{"compound": "monoclinic ordered KTe0.5Se1.5", "space_group": "P21/c, No. 14", "method": "r2SCAN+rVV10", "gap slope with pressure [meV/GPa]": -81.0, "calculated gap slope with log volume [eV]": 1.06, "calculated least direct gap slope with log volume [eV]": 0.60, "hydrostatic bulk modulus [GPa]": 13.1}
{"compound": "tetragonal Ba5Rh2Ag", "space_group": "I4/mcm, No. 140", "method": "DFT (r2SCAN)", "unscreened plasma energy of free electrons [eV]": 2.05, "least unscreened plasma energy over polarisations [eV]": 1.87, "lowest plasmon [eV]": 7.94, "plasmonic quality −ε1/ε2 at 633 nm": 0.04, "sunlight absorbed by an opaque piece [%]": 47, "daylight through a 10 nm film [%]": 30}
{"compound": "tetragonal ScAsSe", "space_group": "I4/mmm, No. 139", "method": "DFT (r2SCAN)", "absorption of a small sphere in water (400 to 700 nm) [μm²/μm³]": 15, "absorption of a small sphere in water (700 to 1350 nm) [μm²/μm³]": 6.0}
{"compound": "monoclinic Ni5IrSe12", "space_group": "C2/m, No. 12", "method": "r2SCAN+rVV10", "volume [Å³ per atom]": 19.1}
{"compound": "triclinic La2(HPO3)3·2H2O", "space_group": "P-1, No. 2", "method": "r2SCAN shifted to the HSE06 gap", "onset of direct absorption at 1 per μm [eV]": 7.50, "calculated onset above band gap [eV]": 0.05, "onset of direct absorption at 10 per μm [eV]": 7.79, "direct absorption at 589 nm [per μm]": 0.00, "efficiency of an ideal solar cell 0.5 μm thick by direct absorption [%]": 0.0}
{"compound": "orthorhombic SrCaPdO3", "space_group": "Imm2, No. 44", "method": "DFT (r2SCAN)", "hole mass (along b) [m_e]": 0.63, "hole mass (along a) [m_e]": 5.9}
{"compound": "rhombohedral CoPt3Sb8", "space_group": "R-3, No. 148", "method": "DFT (r2SCAN)", "calculated band gap with spin-orbit coupling [eV]": 0.00}
{"compound": "monoclinic Ti6ZnAl2", "space_group": "C2/m, No. 12", "method": "DFT (r2SCAN)", "formation energy [eV per atom]": -0.24}
{"compound": "Y3Bi2Te", "space_group": "P-3m1", "method": "r2SCAN+rVV10", "mean Bader charge (Y) [e]": 1.69, "mean Bader charge (Bi) [e]": -1.76, "mean Bader charge (Te) [e]": -1.54}
{"compound": "Tl2NpO4", "space_group": "I4/mmm", "method": "DFT (r2SCAN)", "electron mass (in the ab plane) [m_e]": 1.4}
{"compound": "hexagonal Nb2RuZn3", "space_group": "P63/mmc, No. 194", "method": "DFT (r2SCAN)", "quadrupole coupling size (Ru) [MHz]": 31.4, "highest NQR line (Ru) [MHz]": 9.42, "field gradient Vzz (Zn) [×10²¹ V/m²]": -3.29, "field gradient's asymmetry (Zn)": 0.55, "quadrupole coupling size (Zn) [MHz]": 9.71, "highest NQR line (Zn) [MHz]": 2.77}
{"compound": "orthorhombic CaMg4Zn2", "space_group": "Cmmm, No. 65", "method": "DFT (r2SCAN)", "quadrupole coupling size (Zn) [MHz]": 7.55, "highest NQR line (Zn) [MHz]": 2.14}